Simulation summary

r2SCAN meta-GGA run on ScPdSi (P-6m2), (11-20) face, d_slab = 6.3 Å (remark: doubtful: the cells may differ in a second way, such as a distortion that only some of them made, so their differences needn't come from the stated change) finished: E_vac − EF = 4.16 eV
DFT (PBEsol) run on ScFe2CP (Cmcm), Zr substitutional on Sc (ZrSc), 1 out of 6 finished: substitution energy = -0.08 eV
mBEEF run on InGa2NAs2 (P1) finished: electronic density of states near the Fermi level (within about 0.4 eV) = 0.062 states/eV per atom
DFT-LDA run on AuCu3-type Pu3Ga, (111) face, d_slab = 5.1 Å (remark: not the ground state) finished: total magnetic moment per atom = 4.15 μ_B/atom